Computed values

Calculations on Sn on Ga's site near the interface of amorphous Al2O3 on β-Ga2O3(-201) (0.5 Å into the β-Ga2O3 from interface 1) with HISS (remark: one site in one model; one charge is only metastable; the same calculation in HSE06 missed its lab check) yield an ε(+1/0) − E_VBM(β-Ga2O3) of 5.48 eV.
With TASK, we obtain for an oxygen vacancy close to the interface between amorphous SiO2 and (-201) β-Ga2O3 (3.7 Å into the β-Ga2O3 from interface 1, at a site bonded to 3 Ga) (remark: one site in one model; a metastable level in HSE06; a nearby site is lower; a lower state of another sort isn't counted; not converged with the cell's size; the same calculation in HSE06 missed its lab check) an ε(+2/+1) − E_VBM(β-Ga2O3) of 2.36 eV.